Task: estimate the r2SCAN result for In2Al (space group P4/mbm).
Answer: volume 23.6 A^3/atom